According to B3LYP-D4/C-PCM with no outer waters, [WO2F2(OH)2]²⁻(aq) (distorted octahedral, S = 0) has a tungsten–fluorine bond length of 2.077 Å, a r(W-oxo) of 1.761 Å and a length of the W–O(H) bond of 1.991 Å.